{"formula": "α-quartz SiO2", "sg": "P3221", "case": "Ge on Si's site next to interstitial O, charge -1, spin 1/2, about C1 symmetry, nucleus: O with 2 Si at 1.59 to 1.62 Å, 4.49 Å from the atom with the most spin", "xc": "DD-PBE0 on HSE06 geometries", "¹⁷O hyperfine coupling (Axx + Ayy + Azz)/3 [MHz]": -7.58, "¹⁷O anisotropic hfi parameter (A∥ − a)/2 [MHz]": -1.95, "¹⁷O CQ [MHz]": -6.03, "local spin population from Voronoi analysis [electrons]": 0.010}
{"formula": "6-layer MoS2 with AbA BcB AbA BcB AbA BcB stacking", "case": "sites lettered from the bottom, anions in capitals", "xc": "LDA", "remark": "not checked against measurements", "vertical distance between the adjacent surface atomic planes of layers 1 and 2, counted from the bottom [angstrom]": 2.888, "vertical distance between the adjacent surface atomic planes of layers 2 and 3, counted from the bottom [angstrom]": 2.899, "vertical distance between the adjacent surface atomic planes of layers 3 and 4, counted from the bottom [angstrom]": 2.901, "vertical distance between the adjacent surface atomic planes of layers 4 and 5, counted from the bottom [angstrom]": 2.899, "vertical distance between the adjacent surface atomic planes of layers 5 and 6, counted from the bottom [angstrom]": 2.890}
{"formula": "amorphous mixed oxide of indium, gallium and zinc in the atomic proportions 2:2:1", "case": "In atom (bonded to 6 O at 2.06 to 2.60 Å), defect-free, quenched sample 7", "xc": "r²SCAN", "remark": "such values missed their lab check, which had only other elements; a learned potential made the glass", "quadrupole coupling constant C_Q of ¹¹⁵In [MHz]": 236, "EFG asymmetry parameter η": 0.55}
{"formula": "the reaction 6 Zn(C2H5)2(g) + 2 MoOF4(g) → Mo(s) + MoO2F2(g) + 6 Zn(C2H5)F(g) + 3 C2H4(g) + 3 C2H6(g)", "xc": "CCSD(T) with measured sublimation enthalpies", "ΔH(298 K) of reaction [eV]": -2.48}
{"formula": "a free-standing (110) film of 8 cation layers cut from tetragonal (P42/nmc) Hf0.5Zr0.5O2", "case": "indexed on a 3.6 × 3.6 × 5.2 Å cell, Hf and Zr in alternate planes, in-plane lattice relaxed, with areas as cut, bare", "xc": "r²SCAN+rVV10", "remark": "not checked against measurements", "layer-averaged cation Bader charge (cation layer 1 from the surface, mean of top and bottom) [e]": 2.59, "layer-averaged cation Bader charge (cation layer 2 from the surface, mean of top and bottom) [e]": 2.67, "layer-averaged cation Bader charge (cation layer 3 from the surface, mean of top and bottom) [e]": 2.68, "layer-averaged cation Bader charge (cation layer 4 from the surface, mean of top and bottom) [e]": 2.68}
{"formula": "the aqueous cleavage of the Zr-O bond of Zr(OH)2F-OZr(OH)3 (a cluster model of ZrO2) by HF2⁻", "case": "3 further explicit waters, etchant at 1 mol/L, a path on which the metal first binds the new group", "xc": "ωB97M-V/SMD//B3LYP-D4", "remark": "this method missed its lab check; includes the metal's uptake of water; the metal may hold too few waters; forms with a further bridge, which can be much lower, were left out", "G(product complex) − G(separated reactants) at 25 °C [kJ/mol]": -145.5}
{"formula": "clean (2×4)-reconstructed (001) surface of GaP with mixed dimers", "case": "reaction Ga(CH3)3(g) → Ga(CH3)2* + CH3* (dissociative adsorption; Ga(CH3)2 goes to the P atom and CH3 to the Ga atom) at the two atoms of one dimer (bare Ga and bare P), 2.36 nm² cell", "xc": "r²SCAN+rVV10", "Ga–P distance for the bond formed in the reaction, in the product [angstrom]": 2.30, "C–Ga distance for the bond formed in the reaction, in the product [angstrom]": 1.99}
{"formula": "Ge•(Si₂Ge) dangling bond near the relaxed Si0.25Ge0.75(001)/SiO2 boundary", "case": "0.9 Å into the Si0.25Ge0.75 from interface 1, total charge +1, reaction: Ge-H + H on an anion → bare Ge + H2", "xc": "HISS", "remark": "one path at one site in one model; the same calculation in HSE06 missed its lab check", "transition-state energy relative to an isolated neutral dangling bond, gas-phase H2 and a hole at the valence-band maximum of Si0.25Ge0.75 [eV]": 0.75, "EFS relative to isolated DB⁰ + H2(g) + h⁺ at the Si0.25Ge0.75 VBM [eV]": 0.24}
{"formula": "bond scission of adsorbed CH3O that gives CH3* and O* on platinum (111)", "xc": "RPBE//rev-vdW-DF2", "remark": "not checked against measurements", "surface reaction energy ΔE, each adsorbate in its own cell [eV]": -0.34}
{"formula": "amorphous mixed oxide of indium, gallium and zinc in the atomic proportions 5:1:3", "case": "O atom (bonded to 1 In, 1 Ga and 1 Zn at 1.86 to 2.13 Å), defect-free, quenched sample 4", "xc": "r²SCAN with semicore states", "remark": "such values missed their lab check; a learned potential made the glass", "oxygen-17 quadrupolar coupling C_Q [MHz]": 4.71}
{"formula": "Al on Si's site in a stack of amorphous SiO2 between Mo(110) electrodes with 1.8 more O per nm²", "case": "6.6 Å from the electrode's outer plane at interface 1, in the amorphous SiO2, at a site bonded to 4 O, 8.9×10¹³ per cm²", "xc": "r²SCAN", "remark": "one site in one model; includes a wider rearrangement of the stack; a lone defect's would differ; not checked against measurements", "formation energy at the electrode's Fermi level (against fcc Al and Si) [eV]": -0.57}
{"formula": "atomic H adsorbed on bare IrO2(110)", "case": "coverage 0.83 per nm²", "xc": "r²SCAN+rVV10", "remark": "the thin slab distorts", "shortest bond length between an H atom of the adsorbate and an O atom of the surface [angstrom]": 0.96}
{"formula": "reaction of H2O with SiH2Br(SiH3) in water to give HBr and SiH2(OH)(SiH3)", "case": "undissociated molecules at 1 mol/L in pure water, no explicit solvent", "xc": "DLPNO-CCSD(T)/CBS//B3LYP-D4 plus ωB97M-V/SMD solvation", "remark": "checked against only a few measurements", "G(products) − G(reactants) at 25 °C [kJ/mol]": 14.3}
{"formula": "clean NiSi(010) (Pnma setting, b the shortest axis)", "case": "surface Si atom (bonded to 4 Ni and Si, and to Cl of the adsorbate; 0.1 Å above the adsorbate-free surface's top heavy atom; one of 3 alike) beside reacted InCl3 (split into In (on Ni) and 3 × Cl (on Si)), coverage 0.89 per nm²", "xc": "RPBE ΔSCF on r²SCAN+rVV10 geometries", "remark": "its lab check passed, but had no case like this; the thin slab distorts; the surface is metastable, as it has a lower form; other products may be lower", "Si 2p3/2 XPS peak position on a Fermi-referenced binding-energy scale calibrated with one measured line [eV]": 99.99, "binding energy offset of the silicon 2p3/2 photoemission peak from the substrate's own peak [eV]": 0.31}
{"formula": "bare Co(0001)", "case": "reaction MoO2Cl2 → MoO2Cl* + Cl* at a full inhibitor layer of ethanol (bound by EtOH → C2H5O* + ½ H2; 5.4 per nm²), 1.47 nm² cell, gas at 10 Pa", "xc": "transition-state theory on rev-vdW-DF2//r²SCAN+rVV10", "remark": "not checked against measurements; from a constrained structure, not a true saddle; the adsorbed precursor is ionized, so this holds only at about one per cell; the inhibitors move aside, over an unknown barrier; the product can fall back, so it assumes a further step that takes 1 s; the top may be a constrained point on the way into the layer; with estimated vibrations", "log10 of the net turnover frequency in s⁻¹ at 250 °C, neglecting competing reactions": -5.2, "log10 of the net turnover frequency in s⁻¹ at 400 °C, neglecting competing reactions": -7.0, "log10 of the net turnover frequency in s⁻¹ at 550 °C, neglecting competing reactions": -8.1}
{"formula": "cerium-doped tetragonal-phase ZrO2 (P42/nmc), doping level 12.5% of cation sites", "case": "clamped to the polar phase's (111) plane at 0% biaxial strain, in its own lowest orientation, one quasi-random Zr28Ce4O64 cell", "xc": "r²SCAN+rVV10", "density [g/cm3]": 6.225, "ω_eff of the polar phonons [cm^-1]": 212}
{"formula": "reaction ZrO(OH)2(g) + e⁻ → Zr(OH)2(g) + O⁻(g)", "xc": "B2GP-PLYP-D3(BJ)//ωB97X-D3(BJ)", "remark": "not checked against measurements; a ground state's spin is unsure", "thermochemical threshold Eth(0 K) [eV]": 6.22}
{"formula": "otherwise H-passivated Si(110) surface", "case": "reaction SnH3* → SnH* + H2(g) (elimination from an adsorbed fragment; the group's H leaves with one of its own H atoms) at two bonded surface atoms (Ge-SnH3 and Ge-H), 1.25 nm² cell", "xc": "transition-state theory on ωB97M-V//r²SCAN+rVV10 with a CCSD(T) cluster correction", "remark": "not checked against measurements; a higher saddle may lie on the way; the surface rearranged as it relaxed", "log₁₀ of the first-order rate constant for barrier crossing at 400 °C, in s⁻¹": 2.2, "log₁₀ of the first-order rate constant for barrier crossing at 600 °C, in s⁻¹": 4.7, "log₁₀ of the first-order rate constant for barrier crossing at 800 °C, in s⁻¹": 6.3, "log₁₀ of the first-order rate constant for barrier crossing at 1000 °C, in s⁻¹": 7.4}
{"formula": "aqueous-phase Si–N bond breaking by NH3 in silicon nitride modeled by the Si(NH2)2F-NHSiH3 cluster", "case": "3 further explicit waters, etchant at 1 mol/L, associative path", "xc": "LC-ωPBE-D3(BJ)/SMD//B3LYP-D4", "remark": "this method missed its lab check", "Gibbs free energy of the reactant complex relative to the separated reactants at 25 °C [kJ/mol]": 30.1, "G_rel of the 1st intermediate (adduct, T = 25 °C, referenced to separated reactants) [kJ/mol]": 23.6, "ΔG‡(TS2, H transfer) measured from the separated reactants at 25 °C [kJ/mol]": 23.3, "free energy of intermediate 2 (an adduct) with respect to the isolated reactants at 25 °C [kJ/mol]": -17.7, "ΔG(isolated reactants → TS3) at 25 °C with the Si-N bond forming in TS3 [kJ/mol]": 49.3, "G(INT3, adduct) − G(separated reactants) at 25 °C [kJ/mol]": 29.2}
{"formula": "CH3CH(CH3)O/TiN(100) with mixed N/Ti termination", "xc": "RPBE//rev-vdW-DF2", "remark": "the same calculation in rev-vdW-DF2 missed its lab check", "E_form (ref. CH4(g), H2O(g), H2(g)) [eV]": 1.94}
{"formula": "additional lanthanum atom in the amorphous AlN matrix", "case": "charge +2, Fermi level at mid-gap, mean over cells' lowest sites", "xc": "DD-PBE0 on r²SCAN geometries", "remark": "not checked against measurements; a learned potential made the glass; charge or spin leaves the guest in some cells; the glass settled further in some cells", "solution energy relative to an isolated La atom [eV]": -4.23}
{"formula": "Ge(GeH3)3-H + H2O2 reaction (Ge–H oxidation, aqueous, Ge cluster model)", "case": "3 further explicit waters, etchant at 1 mol/L, one-step oxidation", "xc": "ωB97M-V/SMD//B3LYP-D4", "remark": "this method missed its lab check; B3LYP-D4 and ωB97M-V disagree, so the saddle may be misplaced; probably too high, as this functional overestimates saddles with a long O-O bond; ωB97M-V's barriers for Ge and SiGe are far above those from measured etch rates", "gas-phase ΔEel part of the activation Gibbs energy at 25 °C [kJ/mol]": 75.1, "continuum solvation component of the Gibbs free energy barrier at 25 °C [kJ/mol]": 34.4, "zero-point energy contribution to the Gibbs free energy of activation at 25 °C [kJ/mol]": -6.7, "thermal enthalpy part of the Gibbs energy barrier at 25 °C [kJ/mol]": 2.3, "entropic barrier −TΔS‡ at 25 °C [kJ/mol]": 47.1}
{"formula": "Ru2Al3", "sg": "I4/mmm", "case": "interstitial chlorine, most stable site, Cl next to 2 Al and 4 Ru, Cl taken from HCl with release of H2", "xc": "r²SCAN+rVV10 on rescaled r²SCAN geometries", "remark": "not checked against measurements", "heat of solution without zero-point correction [eV]": 5.04, "energy of solution corrected for zero-point vibrations using r2SCAN frequencies [eV]": 5.06}
{"formula": "Ir(111), with a quarter layer of O in fcc hollows (2×2)", "case": "Pt atom (in C9H15Pt; bonded to 8 C) of the adsorbed product of the step Pt(MeCp)Me3 → C9H15Pt* + H* (Pt(MeCp)Me3 dissociates at a C-H bond of the ring's methyl), coverage 0.98 per nm²", "xc": "PBEsol ΔSCF on r²SCAN+rVV10 geometries", "remark": "its lab check passed, but had no case like this; its calibration, in a metal, may not carry over; the product may have lower forms; less sure for a transition metal in a compound", "Pt 4f7/2 XPS peak position on a Fermi-referenced binding-energy scale calibrated with one measured line [eV]": 73.05}